Compound & Symmetry & Theory & Shear modulus [GPa] & Young's modulus [GPa] \\
\hline
Na4Ti5O12 & P-3 & r²SCAN & 68 & 178 \\
wolframite WNiO$_{4}$ & - & r2SCAN+rVV10 & 78 & 204 \\
NbBO4 & I41/amd & r2SCAN+rVV10 & 160 & 405 \\
Ru$_{5}$FeCa$_{24}$O$_{36}$ & P$\bar{3}$, No. 147 & r²SCAN & 61 & 156 \\